Cr substituting for Mn in BaMnNiP2 (I-4m2) (1 in 5) was studied in r²SCAN, where its length of lattice vector a equals 3.784 Å, its c-axis lattice parameter equals 12.70 Å, its average distance from the dopant site to its 4 nearest neighbors equals 2.247 Å and its change in average atomic volume equals 0.609 %. Br$_5$Cs$_2$FRe (I4mm, no. 107) was studied in HSE06 (remark: not the ground state), where its average volume per atom equals 36.0 Å³ per atom. Co2NiPd2Pt5Cu6 (P1) was studied in r²SCAN (remark: doubtful: the run may have ended in a false, metastable or unconverged electronic or spin state), where its net magnetic moment μ equals 0.36 μ_B/atom. A neutral Y vacancy (next to 12 Fe, 3 Nb and 1 Y) in Y3NbFe8 (Cm) (36-atom cell) was studied in r²SCAN, where its mean radial displacement of the defect's first coordination shell (positive outward) equals -0.081 Å and its max. displacement of host atoms equals 0.372 Å. A (110)-oriented slab of AuCuInY (about 10 Å thick) was studied in r²SCAN (remark: doubtful), where its average DOS within approximately ±0.2 eV of the Fermi level equals 0.533 states/eV per atom. Within r2SCAN+rVV10, O$_7$PbTi$_3$ (P2$_1$/m, no. 11) is found to have a calculated largest gap near E$_F$ of 2.336 eV and a calculated occupied-unoccupied gap of 2.336 eV. Within GGA-PBEsol, a $\mathrm{V_{In}}^{×}$ center (next to 2 As and 2 P) in AsIn$_4$P$_3$ (Pmm2, no. 25) (32-atom cell, from the pure elements) is found to have a formation enthalpy of 3.80 eV. A $\mathrm{V_{Ni}}^{×}$ center in MoNi$_2$Pt (I4/mmm, no. 139) (32-atom cell, from the pure elements) was studied in SOGGA, where its formation enthalpy equals 2.03 eV. The (10-11) surface of Ca4Pd2Au (R-3m) (12.7 Å film) was studied in GGA-PBEsol, where its γ$_{surf}$ equals 0.81 J/m². Within LDA, Cu$_2$Pt$_3$W (P4/mmm, no. 123) (remark: doubtful: it includes the strain energy of another functional's geometry) is found to have a formation energy per atom of -0.20 eV atom⁻¹. Within HSE06, the Al$_5$Rh$_6$Ti(010) surface (Cmmm, no. 65) (12.6 Å film) (remark: doubtful: it includes the strain energy of another functional's geometry) is found to have a γ$_{surf}$ of 1.83 J/m². FeB-type titanium monosilicide (Pnma, no. 62) was studied in v2-sregTM, where its average DOS within approximately ±0.4 eV of the Fermi level equals 0.397 states/eV per atom. Zr substituting for Ta in Ta2V2C3 (P-1) (1 in 10) was studied in r²SCAN, where its average DOS within approximately ±0.4 eV of the Fermi level equals 0.477 states/eV per atom. Within HSE06, LuPt$_2$Si$_2$ (P4/nmm, no. 129) is found to have an average DOS within approximately ±0.4 eV of the Fermi level of 0.358 states/eV per atom. Within PBEsol+DMFT, CaCoF5 (C2/c) (remark: not the ground state) is found to have a largest long-lived d-shell local moment in the paramagnetic state of 3.806 μB and a largest instantaneous d-shell magnetic moment of 3.829 μB. Mo$_5$TaTiW (P4$_2$/mmc, no. 131) was studied in MS1, where its calculated VBM–CBM gap equals 0.00 eV.